DFT results

Compound	Space group	Functional	Mean net atomic charge of Ti from Bader analysis [e]	Mean net atomic charge of Rh from Bader analysis [e]	Mean net atomic charge of Al from Bader analysis [e]
TiRh₅Al₄	P4/mmm	r2SCAN	1.47	-1.96	2.08